Computed values

HSE06 hybrid DFT run on Ir₂ZnAl (P4/mmm) (remark: doubtful) finished: mean Fermi velocity = 11.50 10⁵ m/s
vdW-DF-cx run on MgZrNi₂ (Amm2) (remark: doubtful) finished: mean Fermi velocity = 2.949 10⁵ m/s